Simulation summary

With r2SCAN, we obtain for Co4IrPtNi2Al8 in Fmm2 a formation energy per atom of -0.71 eV/atom.

With PET-OMat-S (machine-learned potential), we obtain for Ir6Ge2Si in P-62m a formation energy per atom of -0.05 eV/atom.

With r2SCAN, we obtain for V6TeSe in P3 a formation energy per atom of -0.23 eV/atom.

With optPBE-vdW, we obtain for Al2Ba3GeSi in C2/c a formation energy per atom of -0.51 eV/atom.

Calculations on SnSTe in P21/m with rVV10 yield a formation energy per atom of -0.29 eV/atom.

With PET-OMat-S (machine-learned potential), we obtain for gadolinium copper sulfide (Gd2Cu2S5) in P42/m a formation energy per atom of -1.15 eV/atom.

With PBEsol, we obtain for sodium silver ruthenium chloride (NaAgRuCl6) in P312 a formation energy per atom of -0.81 eV/atom.

Calculations on MgNb2O5 in Cmcm with TM (remark: doubtful: it includes the strain energy of another functional's geometry) yield a formation energy per atom of -2.57 eV/atom.

Calculations on AuCa2O2Cl in R-3m with PBEsol yield a formation energy per atom of -2.20 eV/atom.

Calculations on intermetallic Hf4Co2NiIr in Pmm2 with GAM (remark: doubtful: it includes the strain energy of another functional's geometry) yield a formation energy per atom of -0.28 eV/atom.

Calculations on InAl4N5 in Imm2 with PET-OMAD-S (machine-learned potential) yield a formation energy per atom of -1.15 eV/atom.

With r2SCAN, we obtain for SbGa2Al4P7 in Imm2 a formation energy per atom of -0.44 eV/atom.

Calculations on intermetallic CsRbCa2Bi2 in P4mm with PBEsol yield a formation energy per atom of -0.74 eV/atom.

With r2SCAN, we obtain for LuY3S4Te2 in P-1 (P-1 ordered phase, 43% dissimilar pairs) a formation energy per atom of -2.16 eV/atom.

Calculations on Ti6Cd2C in Fm-3m with r2SCAN yield a formation energy per atom of -0.25 eV/atom.

Calculations on potassium scandium bismuth oxide (KScBi2O6) in R3 (R3 ordered phase, 50% dissimilar pairs) with HSE06 yield a formation energy per atom of -1.75 eV/atom.